DFT results

monoclinic CaOBr [No. 12], atomically thin sheet, layer number N = 1 by HSE06+D3 → theoretical direct band gap 5.146 eV, hole eff. mass (directional harmonic avg.) 0.800 m_0
Cs2WO2F4 [C2/m], (010) surface, 12.3 Å film by HISS → theoretical direct band gap 5.025 eV
ScGaN2 [C2/m], (010) surface, 4.6 Å film by HSE12s (remark: doubtful: the cell's symmetry or starting geometry may have kept it from a lower structure) → theoretical direct band gap 0.616 eV
MgSn3O4 [I4mm] by LDA → theoretical direct band gap 1.692 eV
(100)-oriented tetragonal BaMg2As2 surface [No. 139], 17.2 Å thick layer by HSE06 → theoretical direct band gap 1.042 eV
(110)-oriented monoclinic SrSbS2I surface [No. 11], 12.6 Å thick layer by SOGGA (remark: doubtful: the cells may differ in a second way, such as a distortion that only some of them made, so their differences needn't come from the stated change) → theoretical direct band gap 1.996 eV
(001)-oriented pyrite-type lead dioxide surface, 10.8 Å thick layer by HSE06 → theoretical direct band gap 1.031 eV
orthorhombic LiCN (lithium cyanide) [No. 62], (010) surface, 9.1 Å thick layer by LAK → theoretical direct band gap 6.330 eV